Calculated properties

[r2SCAN] Zr₃Al₅ (space group I4/mmm): density of states at the Fermi level = 0.42 per eV per atom
[r2SCAN+rVV10] Ba₆AsS₄ (space group Cmcm): density of states at the Fermi level = 0.18 per eV per atom
[r2SCAN] Y4Nb2Sn3C3 (space group C2/c): density of states at the Fermi level = 0.38 per eV per atom
[r2SCAN] Sr6BiO8 (space group Fm-3m): density of states at the Fermi level = 0.20 per eV per atom
[r2SCAN] Gd₃Pt₅ (space group P6̄2m): density of states at the Fermi level = 0.37 per eV per atom
[r2SCAN] Sr2Cu3ZnSn4 (space group P-4m2): density of states at the Fermi level = 0.37 per eV per atom
[r2SCAN] HfNb₅ (space group Cmmm): density of states at the Fermi level = 1.50 per eV per atom
[r2SCAN] La₄Ru₃ (space group C2/m): density of states at the Fermi level = 0.53 per eV per atom
[r2SCAN+rVV10] Sn₇Te₁₀ (space group R3̄m): density of states at the Fermi level = 0.48 per eV per atom
[r2SCAN+rVV10] La8As4Se3S (space group R-3m): density of states at the Fermi level = 0.40 per eV per atom
[r2SCAN] YAg₂Zn₅ (space group Immm): density of states at the Fermi level = 0.36 per eV per atom
[r2SCAN] Sc₄GaC₂As (space group P6̄m2): density of states at the Fermi level = 0.25 per eV per atom
[r2SCAN] Sr2Zn4Ga (space group P21/m): density of states at the Fermi level = 0.43 per eV per atom
[r2SCAN] BaPt₂SnSb (space group P4/nmm): density of states at the Fermi level = 0.46 per eV per atom
[r2SCAN] beta-NiAs₂: density of states at the Fermi level = 0.39 per eV per atom
[r2SCAN] ScFeC (space group Cmmm): density of states at the Fermi level = 0.46 per eV per atom